DFT results

LaI₃ in Cmcm / HSE06+D3 / E_f -1.76 eV/atom; vs lab value: formation enthalpy = -668.9 kJ/mol (298 K)
Al₂BC in R3̄m / DFT-r2SCAN / E_f 0.04 eV/atom
PtPb₂ in I4/mcm / DFT-r2SCAN / E_f -0.17 eV/atom
Cd₅O₄(OH)₂ in P3̄m1 / r²SCAN+D4 / E_f -1.24 eV/atom
KReO₃ in Pm3̄m / DFT-r2SCAN / E_f -1.89 eV/atom
Mg₂B₃C in Pmm2 / DFT-r2SCAN / E_f -0.14 eV/atom
SrSc₂Te₄ in P2/m / r²SCAN+rVV10 / E_f -1.58 eV/atom
monoclinic RbH2PO4 in P21/m / r²SCAN+rVV10 / E_f -1.98 eV/atom; vs lab value: RbH2PO4 (I-42d): formation enthalpy = -1569.7 kJ/mol (298 K)
ScMgH₄ in R3̄m / DFT-r2SCAN / E_f -0.46 eV/atom
RbNa5B6O12 in C2 / DFT-r2SCAN / E_f -2.41 eV/atom
RbP₄N₇ in Pnma / DFT-r2SCAN / E_f -0.64 eV/atom
Rb₂LiTlF₆ in Fm3̄m / DFT-r2SCAN / E_f -2.69 eV/atom
Zr₄P₃Te₂ in R3m / r²SCAN+rVV10 / E_f -1.41 eV/atom
RhSn in P2₁3 / DFT-r2SCAN / E_f -0.46 eV/atom
Ca₂YO₃ in C2/m / DFT-r2SCAN / E_f -3.13 eV/atom
perovskite-type RbTaO₃ / DFT-r2SCAN / E_f -2.83 eV/atom
LaBeB in P6̄m2 / DFT-r2SCAN / E_f 0.02 eV/atom
CsBa₂Ta₃O₁₀ in P4/mmm / DFT-r2SCAN / E_f -3.17 eV/atom
K₂AgAlAs₂ in Ibam / r²SCAN+rVV10 / E_f -0.57 eV/atom
MgHgPO₄ in P1̄ / DFT-r2SCAN / E_f -2.24 eV/atom
Ti₂Hg₂C in P3̄m1 / DFT-r2SCAN / E_f -0.56 eV/atom
Ni₂H₃AsO₆ in Cm / r²SCAN+rVV10 / E_f -1.25 eV/atom
Ce3B2N4 in Immm / DFT-r2SCAN / E_f -1.55 eV/atom
LiSc₃Zn₈ in Pmmm / r²SCAN+rVV10 / E_f -0.32 eV/atom
Li₃FeN₂ in Ibam / DFT-r2SCAN / E_f -0.56 eV/atom
CsSn₂As₂ in R3̄m / DFT-PBE / E_f -0.27 eV/atom
LiScIrAs in F4̄3m / DFT (LDA) / E_f -0.82 eV/atom
Rh₂BeP₂ in P4₂/nmc / DFT-r2SCAN / E_f -0.46 eV/atom
LaRh₂Sb₂ in P4/nmm / DFT-r2SCAN / E_f -0.94 eV/atom
Pb(SCN)Cl in C2/m / DFT-r2SCAN / E_f -0.36 eV/atom
Bi₂Te₃ in R3m / rev-vdW-DF2 / E_f -0.22 eV/atom; vs lab value: Bi2Te3 (hexagonal, R-3m): formation enthalpy = -78.7 kJ/mol (298 K)
RbAlSiTe4 in Ama2 / r²SCAN+rVV10 / E_f -0.60 eV/atom